{"formula": "Ir3Si", "sg": "I4/mcm", "case": "Hf substituting for Ir (13-fold site), 1 in 24", "xc": "TASK", "electronic density of states near the Fermi level (within about 0.4 eV) [states/eV per atom]": 0.501}
{"formula": "tetragonal GaInHf4", "sg": "No. 124", "xc": "OFR2", "electronic density of states near the Fermi level (within about 0.4 eV) [states/eV per atom]": 1.034}
{"formula": "alpha-iron", "xc": "r²SCAN", "electronic density of states near the Fermi level (within about 0.4 eV) [states/eV per atom]": 0.763, "spin polarization ratio near the Fermi energy [%]": -63.33, "highest spin magnetic moment among all atomic sites [μB]": 2.793, "lab value": "ordered moment = 2.18 μB (for Fe, spin moment, 3d plus 4s, neutron diffraction)"}
{"formula": "tetragonal Ni2ZrSi2", "sg": "No. 139", "case": "zirconium-site tungsten (WZr), substituted fraction x = 1/5", "xc": "GGA-PBEsol", "electronic density of states near the Fermi level (within about 0.4 eV) [states/eV per atom]": 0.571}
{"formula": "Cr4TiSe8", "sg": "P-3m1", "xc": "GGA-PBEsol", "electronic density of states near the Fermi level (within about 0.4 eV) [states/eV per atom]": 0.473, "spin polarization ratio near the Fermi energy [%]": 43.92, "highest spin magnetic moment among all atomic sites [μB]": 2.670}
{"formula": "gamma′-Ni3Al", "sg": "Pm-3m", "case": "Au substituting for Ni, 1 in 24", "xc": "r²SCAN+rVV10", "electronic density of states near the Fermi level (within about 0.4 eV) [states/eV per atom]": 0.598, "spin polarization ratio near the Fermi energy [%]": -51.44, "net μ_spin per cell [μB]": 6.623, "highest spin magnetic moment among all atomic sites [μB]": 0.405}
{"formula": "hexagonal TiHfAsP", "sg": "No. 187", "xc": "DFT-LDA", "electronic density of states near the Fermi level (within about 0.4 eV) [states/eV per atom]": 0.354}
{"formula": "NbW2MoS8", "sg": "P1", "xc": "rVV10", "electronic density of states near the Fermi level (within about 0.4 eV) [states/eV per atom]": 0.309}
{"formula": "hexagonal Sn5AlMn6Zr", "sg": "No. 187", "case": "tin-site antimony (SbSn) (site 2 of 4), doped with 20% antimony", "xc": "HSE", "electronic density of states near the Fermi level (within about 0.4 eV) [states/eV per atom]": 0.339, "spin polarization ratio near the Fermi energy [%]": -13.65, "net μ_spin per cell [μB]": 22.63, "highest spin magnetic moment among all atomic sites [μB]": 4.114}
{"formula": "tetragonal RhMnHf2", "sg": "No. 123", "case": "manganese-site copper (CuMn), substituted fraction x = 1/8", "xc": "WC", "electronic density of states near the Fermi level (within about 0.4 eV) [states/eV per atom]": 0.536}
{"formula": "rhombohedral Sb3Te2", "sg": "No. 166", "xc": "r²SCAN+D4", "electronic density of states near the Fermi level (within about 0.4 eV) [states/eV per atom]": 0.481}
{"formula": "tetragonal BiPd5As", "sg": "No. 123", "case": "neutral bismuth-on-arsenic antisite defect (BiAs), 28 atoms per supercell", "xc": "GGA-PBEsol", "electronic density of states near the Fermi level (within about 0.4 eV) [states/eV per atom]": 0.527}
{"formula": "Sc4Ni6SiGe", "sg": "P-3m1", "xc": "TM", "electronic density of states near the Fermi level (within about 0.4 eV) [states/eV per atom]": 0.606}
{"formula": "WC-type NbN", "sg": "P-6m2", "case": "Lu substituting for Nb, 1 in 18", "xc": "HSE", "electronic density of states near the Fermi level (within about 0.4 eV) [states/eV per atom]": 0.212}
{"formula": "tetragonal PdCo2", "sg": "No. 139", "case": "palladium-site copper (CuPd), doped with 20% copper", "xc": "WC", "electronic density of states near the Fermi level (within about 0.4 eV) [states/eV per atom]": 0.986, "spin polarization ratio near the Fermi energy [%]": -57.95, "net μ_spin per cell [μB]": 17.97, "highest spin magnetic moment among all atomic sites [μB]": 1.735}
{"formula": "rhombohedral NbTa3VC5", "sg": "No. 160", "case": "neutral vanadium-on-niobium antisite defect, 40 atoms per supercell", "xc": "HSE", "electronic density of states near the Fermi level (within about 0.4 eV) [states/eV per atom]": 0.307}
{"formula": "orthorhombic Zn4AuRh3", "sg": "No. 47", "xc": "MS1", "electronic density of states near the Fermi level (within about 0.4 eV) [states/eV per atom]": 0.316}
{"formula": "orthorhombic Cu2SrO3", "sg": "No. 65", "case": "oxygen-site fluorine (FO) (3-fold site), doped with 8.33% fluorine", "xc": "r²SCAN+SOC", "electronic density of states near the Fermi level (within about 0.4 eV) [states/eV per atom]": 0.301}
{"formula": "tetragonal RhZnYGe2", "sg": "No. 119", "case": "neutral zinc vacancy (VZn), 25 atoms per supercell", "xc": "r²SCAN+D3(BJ)-ATM", "electronic density of states near the Fermi level (within about 0.4 eV) [states/eV per atom]": 0.495}
{"formula": "tetragonal GaSrBa2", "sg": "No. 123", "case": "barium-site rubidium (RbBa), substituted fraction x = 1/16", "xc": "r²SCAN", "electronic density of states near the Fermi level (within about 0.4 eV) [states/eV per atom]": 0.958}
{"formula": "monoclinic WNbS2Te2", "sg": "No. 8", "xc": "r²SCAN+D3(BJ)-ATM", "electronic density of states near the Fermi level (within about 0.4 eV) [states/eV per atom]": 0.507}
{"formula": "trigonal Sn4TaS6Se4", "sg": "No. 156", "case": "sulfur-site arsenic (AsS) (site 6 of 6), substituted fraction x = 1/18", "xc": "r²SCAN", "electronic density of states near the Fermi level (within about 0.4 eV) [states/eV per atom]": 0.271}
{"formula": "tetragonal Mn3V2Ta", "sg": "No. 123", "case": "neutral boron interstitial (B_i), 24 atoms per supercell", "xc": "GGA-PBEsol", "electronic density of states near the Fermi level (within about 0.4 eV) [states/eV per atom]": 0.615}
{"formula": "tetragonal Al4Cu4La3", "sg": "No. 121", "case": "copper-site nickel (NiCu), substituted fraction x = 1/12", "xc": "HSE", "electronic density of states near the Fermi level (within about 0.4 eV) [states/eV per atom]": 0.470}
{"formula": "VO", "sg": "P4/nmm", "case": "neutral H interstitial, 32-atom cell", "xc": "AM05", "remark": "doubtful: the cells may differ in a second way, such as a distortion that only some of them made, so their differences needn't come from the stated change", "electronic density of states near the Fermi level (within about 0.4 eV) [states/eV per atom]": 0.486}
{"formula": "tetragonal Ni2Fe2Mn", "sg": "No. 123", "case": "iron-site chromium (CrFe) (next to 4 Fe, 4 Mn and 4 Ni), doped with 25% chromium", "xc": "GGA-PBEsol", "remark": "doubtful", "electronic density of states near the Fermi level (within about 0.4 eV) [states/eV per atom]": 1.091, "spin polarization ratio near the Fermi energy [%]": 1.19, "net μ_spin per cell [μB]": 8.14, "highest spin magnetic moment among all atomic sites [μB]": 2.486}
{"formula": "tetragonal IrCa4(001) surface", "sg": "No. 141", "case": "slab thickness = 4.0 Å", "xc": "r²SCAN+SOC", "electronic density of states near the Fermi level (within about 0.4 eV) [states/eV per atom]": 0.646}
{"formula": "MoGa2SbO8", "sg": "Cmmm", "xc": "N12", "remark": "not the ground state", "electronic density of states near the Fermi level (within about 0.4 eV) [states/eV per atom]": 0.079, "spin polarization ratio near the Fermi energy [%]": 44.01, "highest spin magnetic moment among all atomic sites [μB]": 0.803}
{"formula": "hexagonal Pd3V4", "sg": "No. 191", "xc": "mBEEF", "electronic density of states near the Fermi level (within about 0.4 eV) [states/eV per atom]": 1.102}
{"formula": "trigonal V7Ti5", "sg": "No. 164", "xc": "HSE", "electronic density of states near the Fermi level (within about 0.4 eV) [states/eV per atom]": 1.382}
{"formula": "Au2AgIn2Sn", "sg": "P-4m2", "xc": "HSE", "electronic density of states near the Fermi level (within about 0.4 eV) [states/eV per atom]": 0.313}
{"formula": "orthorhombic Au2NbTa3", "sg": "No. 42", "xc": "r²SCAN", "electronic density of states near the Fermi level (within about 0.4 eV) [states/eV per atom]": 0.795, "enthalpy of mixing ΔH_mix from the I4/mcm end members Nb2Au and Ta2Au [meV/atom]": -0.513}